First-principles data

formula, space group, system, method, result
ordered Hf₀.₅Zr₀.₅O₂, "Pc, monoclinic", "Si–O defect pair (Si_Hf–Oᵢ), polar orthorhombic phase, Hf and Zr in alternate (001) planes, charge +2, at a 4-fold site of O, C1 symmetry", HSE06 at r²SCAN's lattice, "interatomic distance d_Si–O from the defect Si, averaged over 3 adjacent O atoms 1.641 Å; length of the defect's shortest O-O bond 1.433 Å; O–O distance, 2nd shortest at the defect 1.441 Å"
m-zirconia, -, "N–Si defect pair (N_O–Si_Zr), charge -1, at a 4-fold site of O, C1 symmetry", r2SCAN, "interatomic distance d_Si–O from the defect Si, averaged over 3 adjacent O atoms 1.672 Å; length of the defect's N-Si bond 1.756 Å; total spin magnetic moment 0 μB"
monoclinic hafnium oxide, -, "Sc–Si defect pair (Sc_Hf–Si_Hf), charge -2, C1 symmetry", HSE06 at r²SCAN's lattice, "interatomic distance d_Si–O from the defect Si, averaged over 3 adjacent O atoms 1.665 Å"
alpha-alumina, -, "Si–Zr defect pair (Si_Al–Zr_Al), charge 0, C3 symmetry", r2SCAN, "interatomic distance d_Si–O from the defect Si, averaged over 3 adjacent O atoms 1.717 Å; total spin magnetic moment 0 μB"